Formula	Symmetry	Case	Theory	Result
SnHf$_2$S$_6$	P$\bar{3}$1m	-	PET-OMat-S+D3(BJ) (machine-learned potential)	shear modulus (VRH average) 25.28 GPa; Young's modulus (Voigt–Reuss–Hill average) 63.02 GPa; elastic stiffness c11 125.3 GPa; elastic stiffness c12 37.63 GPa; elastic stiffness c13 13.12 GPa; elastic stiffness c33 46.74 GPa
Sb2AsS2	-	sheet	GAM	electron affinity 3.4 eV